Simulation summary

Calculations on an inhibitor layer of ethanol (bound by EtOH → C2H5O* + ½ H2) on clean (111) facet of Cu (1.48 nm² cell) with r2SCAN+rVV10 (remark: this method missed its lab check on layers' densities and losses) yield a ΔE_rxn per added molecule, 0 → 0.7 nm⁻² of -0.61 eV, a ΔE_rxn per added molecule, 0.7 → 1.3 nm⁻² of -0.58 eV, a ΔE_rxn per added molecule, 1.3 → 2 nm⁻² of -0.57 eV, a ΔE_rxn per added molecule, 2 → 2.7 nm⁻² of -0.48 eV, a ΔE_rxn per added molecule, 2.7 → 3.4 nm⁻² of -0.45 eV and a ΔE_rxn per added molecule, 3.4 → 4 nm⁻² of -0.47 eV.

Calculations on an ordered monolayer of the amine C4H11N (R-NH2 → RNH2*, R = butyl) on bare (001) surface of the monoclinic polymorph of HfO2 with rev-vdW-DF2 (remark: not checked against measurements; a small difference, which magnifies errors; at one density or more, includes a rearrangement of the surface) yield an energy change per molecule added on taking the packing density from 2.53 to 3.79 per nm² (negative if energy is released) of -1.3 eV.

With HSE06-D3(BJ)//r2SCAN+rVV10, we obtain for an inhibitor layer of CF3C2H4SH (bound by CF3C2H4SH + OH* → C3H4SF3* + H2O) on amorphous Al2O3 with 7.2 OH per nm² (1.11 nm² cell) (remark: r2SCAN+rVV10 missed its lab check on layers' densities and losses; one patch of a glass that a learned potential made; the slab has a lower form) a ΔE_rxn per added molecule, 0 → 0.9 nm⁻² of -0.19 eV and a ΔE_rxn per added molecule, 0.9 → 1.8 nm⁻² of -0.21 eV.

Calculations on an inhibitor layer of trimethylamine (bound by NMe3 → C3H8N* + ½ H2) on clean (110) facet of Mo (1.54 nm² cell) with optB88-vdW//r2SCAN+rVV10 (remark: r2SCAN+rVV10 missed its lab check on layers' densities and losses; its electronic state is in doubt) yield a ΔE_rxn per added molecule, 0 → 0.7 nm⁻² of -1.25 eV, a ΔE_rxn per added molecule, 0.7 → 1.3 nm⁻² of -1.05 eV, a ΔE_rxn per added molecule, 1.3 → 2 nm⁻² of -0.88 eV, a ΔE_rxn per added molecule, 2 → 2.6 nm⁻² of -0.84 eV, a ΔE_rxn per added molecule, 2.6 → 3.3 nm⁻² of -0.55 eV and a ΔE_rxn per added molecule, 3.3 → 3.9 nm⁻² of 0.03 eV.

With BEEF-vdW on rev-vdW-DF2 geometries, we obtain for an ordered monolayer of the sulfonic acid C4H10O3S (R-SO3H → RSO3* + ½ H2, R = butyl) on clean Co(0001) single-crystal surface (remark: not checked against measurements; a small difference, which magnifies errors) an energy change per molecule added on taking the packing density from 3.17 to 3.81 per nm² (negative if energy is released) of -1.2 eV and an energy change per molecule added on taking the packing density from 3.81 to 4.76 per nm² (negative if energy is released) of -1.2 eV.

Calculations on an inhibitor layer of butylamine (bound by BuNH2 + OH* → C4H10N* + H2O) on methylated a-SiO2 representing SiOCH, with surface densities of 2.8 nm⁻² for Si-CH3 and 1.4 nm⁻² for OH (1.45 nm² cell) with HSE06-D3(BJ)//r2SCAN+rVV10 (remark: r2SCAN+rVV10 missed its lab check on layers' densities and losses; another form might fill its gaps; one patch of a glass that a learned potential made; the slab may have a lower form; this layer may not form) yield a ΔE_rxn per added molecule, 0 → 0.7 nm⁻² of -0.03 eV and a ΔE_rxn per added molecule, 0.7 → 1.4 nm⁻² of 1.15 eV.

Calculations on an inhibitor layer of pyrrole (bound by pyrrole → C4H4N* + ½ H2) on clean (110) facet of W (1.48 nm² cell) with r2SCAN+rVV10 (remark: this method missed its lab check on layers' densities and losses; the full layer is unfavourable at 200 °C and 100 Pa) yield a ΔE_rxn per added molecule, 4 → 4.7 nm⁻² of -0.25 eV and a ΔE_rxn per added molecule, 4.7 → 5.4 nm⁻² of 1.19 eV.

With BEEF-vdW on rev-vdW-DF2 geometries, we obtain for an ordered monolayer of the phosphonic acid C18H39O3P (R-PO(OH)2 → RPO3* + H2, R = octadecyl) on bare TiN(100) (remark: not checked against measurements; a small difference, which magnifies errors) an energy change per molecule added on taking the packing density from 3.20 to 3.74 per nm² (negative if energy is released) of -0.9 eV.